Task: estimate the LDA result for HfNi5 in Cmmm, No. 65 (+1.5% (100) biaxial strain) (remark: doubtful: the average over energy may be far from the value at the Fermi level itself, and can even change the other way).
Answer: D(E) averaged from about 0.2 eV below to about 0.2 eV above EF 1.041 states/eV per atom

Q: What does r²SCAN+SOC give for TiV3C2P2 in P3m1, No. 156?
A: The D(E) averaged from about 0.2 eV below to about 0.2 eV above EF is 0.358 states/eV per atom.

Q: What does MS-B86bl give for Sr2FeO2F2 in I4/mmm, No. 139?
A: The D(E) averaged from about 0.2 eV below to about 0.2 eV above EF is 0.098 states/eV per atom, the DOS spin polarization near EF is -39.43 % and the maximum local spin moment is 3.302 μ_B.

Task: estimate the vdW-DF-C09 result for LiNi in R-3m, No. 166 (keeping the MgNi lattice) (remark: doubtful: the average over energy may be far from the value at the Fermi level itself, and can even change the other way).
Answer: D(E) averaged from about 0.2 eV below to about 0.2 eV above EF 1.155 states/eV per atom

Task: estimate the HSE06 result for SrAg2Ga in R-3m, No. 166 (+0.8% uniaxial strain parallel to [1-100]).
Answer: D(E) averaged from about 0.2 eV below to about 0.2 eV above EF 0.457 states/eV per atom, avg. Fermi velocity vF 7.248 10⁵ m/s, E_strained − E_unstrained 0.610 meV atom⁻¹ and uniaxial stress σ (positive in tension) 0.867 GPa

Q: What does HSE06 give for Mg2Pd3Sb in P-3m1, No. 164?
A: The D(E) averaged from about 0.2 eV below to about 0.2 eV above EF is 0.292 states/eV per atom.

Q: What does r2SCAN give for YCo2Ag in P4/mmm, No. 123 (keeping the ScCo2Ag lattice)?
A: The D(E) averaged from about 0.2 eV below to about 0.2 eV above EF is 0.569 states/eV per atom, the avg. Fermi velocity vF is 3.271 10⁵ m/s, the DOS spin polarization near EF is -84.24 % and the maximum local spin moment is 1.254 μ_B.

Q: What does TM give for Nb3W2Mo in P2/m, No. 10 (+2.25% [001] uniaxial strain, lateral dimensions fixed)?
A: The D(E) averaged from about 0.2 eV below to about 0.2 eV above EF is 0.703 states/eV per atom.